First-principles data

Formula; Space group; Case; Method; Remark; Result
RhSn2; No. 225; -1% (001) biaxial strain; DFT (r2SCAN); -; "density of states within about 0.2 eV of the Fermi energy 0.356 states/eV per atom; average electron speed at the Fermi level 8.967 10⁵ m/s; elastic strain energy 1.871 meV per atom; average of the two in-plane principal stresses (tension taken as positive) -1.510 GPa"
Nb2TaRh; P4/mmm; -; hybrid DFT (HSE06); -; "density of states within about 0.2 eV of the Fermi energy 0.702 states/eV per atom; average electron speed at the Fermi level 4.415 10⁵ m/s; polycrystalline shear modulus in the Voigt-Reuss-Hill approximation 48.00 GPa; VRH-averaged elastic modulus E 134.2 GPa; elastic stiffness c11 267.9 GPa; elastic stiffness c12 242.7 GPa"
Hf2Nb2N3; No. 139; -; DFT (r2SCAN); -; "lattice constant a 4.476 Å; cell parameter along the c axis 8.766 Å; density 11.06 g/cm^3; average nearest-neighbor distance 2.178 Å"
Al3B2P5; No. 160; -; DFT (r2SCAN); without LO-TO splitting; highest-frequency Γ mode without LO–TO splitting 718 cm^-1
Mg3Hg2O5; No. 139; -; PET-OMAD-S (machine-learned potential); without LO-TO splitting; highest-frequency Γ mode without LO–TO splitting 584 cm^-1
W2Pt; No. 140; -; AM05; -; density of states within about 0.2 eV of the Fermi energy 0.650 states/eV per atom
K2MgGeO4; I-4; -; DFT (r2SCAN); -; "density 3.216 g/cm^3; average nearest-neighbor distance 2.027 Å; lattice constant a 5.666 Å; cell parameter along the c axis 7.691 Å; mean distance d_avg of the 4 nearest atoms from the Mg site 1.947 Å"
Pd9Ag2Au; No. 164; -; DFT (PBEsol); -; "density of states within about 0.4 eV of the Fermi energy 1.098 states/eV per atom; polycrystalline shear modulus in the Voigt-Reuss-Hill approximation 55.29 GPa; VRH-averaged elastic modulus E 151.0 GPa; Γ-point frequency of the computational cell's topmost phonon branch 218.4 cm^-1; energy relative to the composition-weighted average of Pd3Ag and Pd3Au in their Pm-3m forms -3.019 meV per atom; Poisson's ratio (Hill) 0.365"
Co2RuAl3; P4/mmm; -; DFT (PBEsol); -; heat of formation -0.62 eV/atom
MgHgZn2Se4; I-42m; -; MS0; -; volume 25.1 A^3/atom
PtNi2Pb; No. 119; fixed PtNi2Ga cell; DFT (PBEsol); -; lowest ω_opt(Γ) (< 0 if imaginary) 185.1 cm^-1
NiMoO3; R-3; +2% biaxial strain in the (0001) plane; DFT (r2SCAN); -; out-of-plane strain normal to (0001) -1.894 %
W2Cu; No. 164; -; r²SCAN+rVV10; -; heat of formation 0.34 eV/atom
Li4AuNI2; No. 71; -; hybrid DFT (HSE06); "doubtful: two programs disagree under PBEsol; without LO-TO splitting"; highest-frequency Γ mode without LO–TO splitting 647 cm^-1
Co2ZrGe2; I4/mmm; +1.6% biaxial strain in the (110) plane; DFT (PBEsol); -; "density of states within about 0.2 eV of the Fermi energy 0.629 states/eV per atom; elastic strain energy 7.844 meV per atom; average of the two in-plane principal stresses (tension taken as positive) 5.387 GPa"
Au2AgCuIn2; No. 5; -; DFT (LDA); doubtful: it includes the strain energy of another functional's geometry; heat of formation -0.09 eV/atom